BEEF-vdW predicts that Mg2PdAu3Zn10 (space group Cm) (remark: doubtful: it includes the strain energy of another functional's geometry) has a formation energy per atom of -0.19 eV atom⁻¹. PET-OMat-S (machine-learned potential) predicts that a neutral native Al interstitial in PuAl3 (space group Pm-3m, No. 221) (32-atom host supercell, Pu-rich regime) has a formation enthalpy of 0.03 eV.